DFT results

rev-vdW-DF2 predicts that an adlayer of CH3CH(CH2)CH3 on the Al-terminated (100) surface of NiAl (lateral cell area: 1.0 nm²) (remark: not checked against measurements) has a mean formation energy per adsorbate (1.0 per nm², against CH4(g) and H2(g)) of 1.48 eV, a mean formation energy per adsorbate (2.0 per nm², against CH4(g) and H2(g)) of 1.49 eV, a mean formation energy per adsorbate (3.0 per nm², against CH4(g) and H2(g)) of 1.47 eV, a mean formation energy per adsorbate (4.0 per nm², against CH4(g) and H2(g)) of 1.51 eV and a mean formation energy per adsorbate (5.0 per nm², against CH4(g) and H2(g)) of 1.87 eV.